Ti₂Ta₂Zn [Fmmm], (100) face, film thickness 6.9 Å; PBEsol; surface energy σ 2.28 J/m^2
ScRu4Sn6 [I-42m], (001) surface, 14.6 Å film; HSE06; work function φ 4.75 eV
Zr₈C₄N [R3̄m]; r²SCAN; atomic volume 15.8 A^3/atom
SnGeSeTe [Cc], (010) surface, 12.6 Å film; N12; electron affinity 3.82 eV
Sc4FeRh3 [I4/mmm], (100) surface, 4.5 Å film; PBEsol; density of states within about 0.2 eV of the Fermi energy 1.226 states/eV per atom; spin polarization around the Fermi energy -47.18 %; maximum local spin moment 2.022 Bohr magnetons
SrPtAuAl₅ [Imm2]; MS0 (remark: doubtful: it includes the strain energy of another functional's geometry); enthalpy of formation -0.74 eV/atom
Pb5CdSe6 [C2/m], (010) surface, 12.8 Å film; BLYP; calculated band gap 1.10 eV
NbOBrI₂ [C2], neutral I monovacancy (V_I) (site 1 of 2), 30-atom supercell; PBEsol (remark: doubtful: differences from other cells or methods may come from unequal k-meshes, smearings or other settings); maximum local spin moment 0.429 Bohr magnetons